B-substituted wurtzite Al0.75Sc0.25N (2.08% cation-site substitution) (stress-free, one quasi-random Al35Sc12BN48 cell) was studied in HSE06 (remark: not checked against measurements), where its cell length a equals 3.213 angstrom and its lattice constant c equals 4.971 angstrom. gaseous Si(CF3)2 (name: bis(trifluoromethyl)silicon) was studied in ωB97M-V//ωB97X-D3(BJ), where its Si-centred 3p character of the orbital holding the additional electron in the structurally relaxed anion equals 88 %, its F-centred 2p character of the orbital holding the additional electron in the structurally relaxed anion equals 5 %, its C-centred 2p character of the orbital holding the additional electron in the structurally relaxed anion equals 5 % and its RMS radius of the excess-electron orbital in the relaxed anion equals 1.8 angstrom.